- Ti2Hf2CdMgO10 in No. 8: LDA (remark: doubtful: it includes the strain energy of another functional's geometry) formation enthalpy -3.21 eV/atom